## NaAlGeO4 [I-4], in the NaGaGeO4 lattice
DFT-PBEsol results
remark: without LO-TO splitting
highest Γ-point phonon frequency: 856 1/cm

## Cd2ZnSeSTe [C2]
MACE-MPA-0 (machine-learned potential) results
incompressibility: 44 GPa

## NiAs-type MgTe [P63/mmc]
GW (G0W0@HSE06) results
computed E_gap: 1.92 eV
expt.: MgTe (phase not stated): band gap 3.6 eV

## cesium copper sulfide (CsCuS) [Cmcm]
DFT-PBEsol results
remark: doubtful: two programs disagree under PBEsol
electron effective mass: 0.53 m0